DFT results

r2SCAN+rVV10 gives R3c ZnSnO3(11-20) on Pnma GdGaO3(001) a work of separation (WoS) of 3.31 J/m2, a minimum distance across the interface d_min of 1.95 Å and a dipole potential step across the interface of 0.989 eV.
r2SCAN+rVV10 predicts that P63/mmc Cd(0001) on I4/mmm Ba4As2O(101) (remark: this method failed a lab check: work of separation) has a work of separation (WoS) of 0.854 J/m2.
r2SCAN+rVV10 gives Li (111) on a Zr (0001) substrate a work of separation (WoS) of 1.79 J/m2, a minimum distance across the interface d_min of 2.98 Å and a Φ(Li) − Φ(Zr) of -1.47 eV.
r2SCAN+rVV10 predicts that Fm-3m Al(100) on C2/m Ta2Te3(20-1) has a work of separation (WoS) of 0.501 J/m2, a minimum distance across the interface d_min of 2.79 Å and a Φ(Al) − Φ(Ta₂Te₃) of -0.607 eV.
r2SCAN+rVV10 gives NaYS₂ (101̄4) on a CuInSe₂ (110) substrate a work of separation (WoS) of 0.561 J/m2, a minimum distance across the interface d_min of 2.32 Å and a dipole potential step across the interface of -1.14 eV.
r2SCAN+rVV10 gives TmOI (001) on a RuAl₂ (001) substrate a work of separation (WoS) of 0.335 J/m2, a minimum distance across the interface d_min of 2.95 Å and a dipole potential step across the interface of -1.23 eV.
r2SCAN+rVV10 gives Fm-3m Ag(110) on I4/mcm Cr5B3(101) a work of separation (WoS) of 2.65 J/m2, a minimum distance across the interface d_min of 2.21 Å and a Φ(Ag) − Φ(Cr₅B₃) of -0.230 eV.
r2SCAN+rVV10 gives K₂SnCl₆ (110) on a GaAs (110) substrate a work of separation (WoS) of 0.377 J/m2, a minimum distance across the interface d_min of 2.25 Å and a dipole potential step across the interface of 0.00619 eV.
r2SCAN+rVV10 gives RbNdS₂ (0001) on a Ge (110) substrate a work of separation (WoS) of 0.269 J/m2, a minimum distance across the interface d_min of 3.59 Å and a dipole potential step across the interface of -2.65 eV.
r2SCAN+rVV10 gives Al (110) on an YScO₃ (001) substrate (remark: this method failed a lab check: work of separation) a work of separation (WoS) of 1.82 J/m2.
r2SCAN+rVV10 gives Pt (111) on a CuAlS₂ (101) substrate (remark: this method failed a lab check: work of separation) a work of separation (WoS) of 1.63 J/m2.
r2SCAN+rVV10 predicts that FeNi (101) on a TiC (100) substrate has a work of separation (WoS) of 3.39 J/m2, a minimum distance across the interface d_min of 2.10 Å and a Φ(FeNi) − Φ(TiC) of 0.273 eV.
r2SCAN+rVV10 gives ThSe (100) on a PtS₂ (0001) substrate (remark: this method failed a lab check: work of separation) a work of separation (WoS) of 1.86 J/m2.
r2SCAN+rVV10 predicts that YCuS₂ (100) on an AlInAs₂ (100) [zincblende (110)] substrate has a work of separation (WoS) of 0.448 J/m2, a minimum distance across the interface d_min of 2.29 Å and a dipole potential step across the interface of -0.291 eV.
r2SCAN+rVV10 gives Sr₃Sn₂O₇ (100) on a SrTiO₃ (110) substrate, fit 3 a work of separation (WoS) of 1.01 J/m2, a minimum distance across the interface d_min of 1.81 Å and a dipole potential step across the interface of -2.80 eV.
r2SCAN+rVV10 predicts that MoSi₂ (110) on a RbHoS₂ (0001) substrate, fit 2 (remark: this method failed a lab check: work of separation) has a work of separation (WoS) of 0.314 J/m2.